CrB-type niobium monoboride; r2SCAN with spin–orbit coupling + Boltzmann transport (remark: the same calculation in r2SCAN missed its lab check); electron mean free path in the a direction at 295 K, as the ρλ product over the electron-phonon resistivity 15.1 nm; EMFP at 295 K, ∥ b (ρλ product / phonon-limited resistivity) 14.7 nm; EMFP at 295 K, ∥ c (ρλ product / phonon-limited resistivity) 15.1 nm; current-weighted electron MFP along a at 295 K 16.6 nm; current-weighted electron MFP along b at 295 K 16.1 nm; λe along c (current-weighted, T = 295 K) 16.4 nm
Ni2ZnGe (Fm-3m); RPBE + Boltzmann transport (remark: the same calculation in r2SCAN missed its lab check; the mean free path is too short for Boltzmann transport to be reliable); EMFP at 295 K (ρλ product / phonon-limited resistivity) 2.39 nm; current-weighted average mean free path of electrons at 295 K 2.95 nm
CrB-type tantalum monoboride; r2SCAN + Boltzmann transport (remark: this method missed its lab check); electron mean free path in the a direction at 295 K, as the ρλ product over the electron-phonon resistivity 16.6 nm; EMFP at 295 K, ∥ b (ρλ product / phonon-limited resistivity) 16.1 nm; EMFP at 295 K, ∥ c (ρλ product / phonon-limited resistivity) 16.7 nm; current-weighted electron MFP along a at 295 K 18.2 nm; current-weighted electron MFP along b at 295 K 17.6 nm; λe along c (current-weighted, T = 295 K) 18.1 nm
half-Heusler MgPtSb; RPBE + Boltzmann transport (remark: the same calculation in r2SCAN missed its lab check); EMFP at 295 K (ρλ product / phonon-limited resistivity) 8.09 nm; current-weighted average mean free path of electrons at 295 K 8.69 nm
LiPdIn2 (Fm-3m); RPBE + Boltzmann transport (remark: the same calculation in r2SCAN missed its lab check); EMFP at 295 K (ρλ product / phonon-limited resistivity) 11.2 nm; current-weighted average mean free path of electrons at 295 K 11.9 nm
CaNi2P2 (I4/mmm); PBEsol + Boltzmann transport (remark: the same calculation in r2SCAN missed its lab check); electron mean free path in the a direction at 295 K, as the ρλ product over the electron-phonon resistivity 8.52 nm; EMFP at 295 K, ∥ c (ρλ product / phonon-limited resistivity) 12.1 nm; current-weighted electron MFP along a at 295 K 10.4 nm; λe along c (current-weighted, T = 295 K) 13.2 nm
PtPb (P63/mmc); RPBE + Boltzmann transport (remark: the same calculation in r2SCAN missed its lab check); electron mean free path in the a direction at 295 K, as the ρλ product over the electron-phonon resistivity 5.38 nm; EMFP at 295 K, ∥ c (ρλ product / phonon-limited resistivity) 4.06 nm; current-weighted electron MFP along a at 295 K 6.07 nm; λe along c (current-weighted, T = 295 K) 5.43 nm
CrB-type ZrAl (Cmcm); r2SCAN + Boltzmann transport (remark: this method missed its lab check); electron mean free path in the a direction at 295 K, as the ρλ product over the electron-phonon resistivity 4.04 nm; EMFP at 295 K, ∥ b (ρλ product / phonon-limited resistivity) 4.79 nm; EMFP at 295 K, ∥ c (ρλ product / phonon-limited resistivity) 5.26 nm; current-weighted electron MFP along a at 295 K 4.78 nm; current-weighted electron MFP along b at 295 K 4.85 nm; λe along c (current-weighted, T = 295 K) 5.55 nm
delta-Ni2Al3; r2SCAN + Boltzmann transport (remark: this method missed its lab check); electron mean free path in the a direction at 295 K, as the ρλ product over the electron-phonon resistivity 28.1 nm; EMFP at 295 K, ∥ c (ρλ product / phonon-limited resistivity) 32.3 nm; current-weighted electron MFP along a at 295 K 30.2 nm; λe along c (current-weighted, T = 295 K) 35.4 nm
Y2Rh3Ge (R-3m); r2SCAN + Boltzmann transport (remark: this method missed its lab check); electron mean free path in the a direction at 295 K, as the ρλ product over the electron-phonon resistivity 5.00 nm; EMFP at 295 K, ∥ c (ρλ product / phonon-limited resistivity) 5.05 nm; current-weighted electron MFP along a at 295 K 5.90 nm; λe along c (current-weighted, T = 295 K) 5.41 nm
ZrIr (Cmcm); PBEsol + Boltzmann transport (remark: the same calculation in r2SCAN missed its lab check); electron mean free path in the a direction at 295 K, as the ρλ product over the electron-phonon resistivity 12.0 nm; EMFP at 295 K, ∥ b (ρλ product / phonon-limited resistivity) 10.2 nm; EMFP at 295 K, ∥ c (ρλ product / phonon-limited resistivity) 13.2 nm; current-weighted electron MFP along a at 295 K 12.7 nm; current-weighted electron MFP along b at 295 K 12.0 nm; λe along c (current-weighted, T = 295 K) 14.4 nm
vanadium (Im-3m); RPBE + Boltzmann transport (remark: the mean free path is too short for Boltzmann transport to be reliable); EMFP at 295 K (ρλ product / phonon-limited resistivity) 1.40 nm; current-weighted average mean free path of electrons at 295 K 1.60 nm
γ′-Cu3Al, cell chosen so that a < b; PBEsol + Boltzmann transport (remark: the same calculation in r2SCAN missed its lab check); electron mean free path in the a direction at 295 K, as the ρλ product over the electron-phonon resistivity 19.5 nm; EMFP at 295 K, ∥ b (ρλ product / phonon-limited resistivity) 16.2 nm; EMFP at 295 K, ∥ c (ρλ product / phonon-limited resistivity) 15.1 nm; current-weighted electron MFP along a at 295 K 21.0 nm; current-weighted electron MFP along b at 295 K 18.7 nm; λe along c (current-weighted, T = 295 K) 17.3 nm
NiCuSb2 (P-3m1); r2SCAN with spin–orbit coupling + Boltzmann transport (remark: the same calculation in r2SCAN missed its lab check); electron mean free path in the a direction at 295 K, as the ρλ product over the electron-phonon resistivity 13.1 nm; EMFP at 295 K, ∥ c (ρλ product / phonon-limited resistivity) 11.5 nm; current-weighted electron MFP along a at 295 K 14.0 nm; λe along c (current-weighted, T = 295 K) 12.9 nm
rock-salt titanium monocarbide (Fm-3m); RPBE + Boltzmann transport (remark: the same calculation in r2SCAN missed its lab check); EMFP at 295 K (ρλ product / phonon-limited resistivity) 17.2 nm; current-weighted average mean free path of electrons at 295 K 19.8 nm
V3B4 (Immm); RPBE + Boltzmann transport (remark: the same calculation in r2SCAN missed its lab check); electron mean free path in the a direction at 295 K, as the ρλ product over the electron-phonon resistivity 8.87 nm; EMFP at 295 K, ∥ b (ρλ product / phonon-limited resistivity) 8.50 nm; EMFP at 295 K, ∥ c (ρλ product / phonon-limited resistivity) 9.23 nm; current-weighted electron MFP along a at 295 K 9.44 nm; current-weighted electron MFP along b at 295 K 9.18 nm; λe along c (current-weighted, T = 295 K) 9.90 nm
C15 Al2Lu; r2SCAN with spin–orbit coupling + Boltzmann transport (remark: the same calculation in r2SCAN missed its lab check); EMFP at 295 K (ρλ product / phonon-limited resistivity) 6.82 nm; current-weighted average mean free path of electrons at 295 K 8.00 nm
Ni2In3 (P-3m1); r2SCAN with spin–orbit coupling + Boltzmann transport (remark: the same calculation in r2SCAN missed its lab check); electron mean free path in the a direction at 295 K, as the ρλ product over the electron-phonon resistivity 20.0 nm; EMFP at 295 K, ∥ c (ρλ product / phonon-limited resistivity) 20.8 nm; current-weighted electron MFP along a at 295 K 21.3 nm; λe along c (current-weighted, T = 295 K) 22.4 nm
CrB-type HfAl; r2SCAN + Boltzmann transport (remark: this method missed its lab check); electron mean free path in the a direction at 295 K, as the ρλ product over the electron-phonon resistivity 4.81 nm; EMFP at 295 K, ∥ b (ρλ product / phonon-limited resistivity) 5.21 nm; EMFP at 295 K, ∥ c (ρλ product / phonon-limited resistivity) 5.72 nm; current-weighted electron MFP along a at 295 K 5.54 nm; current-weighted electron MFP along b at 295 K 5.30 nm; λe along c (current-weighted, T = 295 K) 6.10 nm
Al5Mo (R-3c); r2SCAN + Boltzmann transport (remark: this method missed its lab check); electron mean free path in the a direction at 295 K, as the ρλ product over the electron-phonon resistivity 11.1 nm; EMFP at 295 K, ∥ c (ρλ product / phonon-limited resistivity) 9.85 nm; current-weighted electron MFP along a at 295 K 12.0 nm; λe along c (current-weighted, T = 295 K) 11.6 nm
LaPd2Si2 (I4/mmm); r2SCAN with spin–orbit coupling + Boltzmann transport (remark: the same calculation in r2SCAN missed its lab check); electron mean free path in the a direction at 295 K, as the ρλ product over the electron-phonon resistivity 6.05 nm; EMFP at 295 K, ∥ c (ρλ product / phonon-limited resistivity) 8.05 nm; current-weighted electron MFP along a at 295 K 7.15 nm; λe along c (current-weighted, T = 295 K) 8.77 nm
Pt5AgSi (P4/mmm); PBEsol + Boltzmann transport (remark: the same calculation in r2SCAN missed its lab check); electron mean free path in the a direction at 295 K, as the ρλ product over the electron-phonon resistivity 6.92 nm; EMFP at 295 K, ∥ c (ρλ product / phonon-limited resistivity) 5.50 nm; current-weighted electron MFP along a at 295 K 8.94 nm; λe along c (current-weighted, T = 295 K) 6.41 nm
LuOs2Si2 (I4/mmm); RPBE + Boltzmann transport (remark: the same calculation in r2SCAN missed its lab check); electron mean free path in the a direction at 295 K, as the ρλ product over the electron-phonon resistivity 6.21 nm; EMFP at 295 K, ∥ c (ρλ product / phonon-limited resistivity) 5.48 nm; current-weighted electron MFP along a at 295 K 6.83 nm; λe along c (current-weighted, T = 295 K) 5.82 nm
D0a MoNi3, cell chosen so that a < b; RPBE + Boltzmann transport (remark: the same calculation in r2SCAN missed its lab check); electron mean free path in the a direction at 295 K, as the ρλ product over the electron-phonon resistivity 4.03 nm; EMFP at 295 K, ∥ b (ρλ product / phonon-limited resistivity) 4.58 nm; EMFP at 295 K, ∥ c (ρλ product / phonon-limited resistivity) 4.43 nm; current-weighted electron MFP along a at 295 K 4.83 nm; current-weighted electron MFP along b at 295 K 4.97 nm; λe along c (current-weighted, T = 295 K) 5.52 nm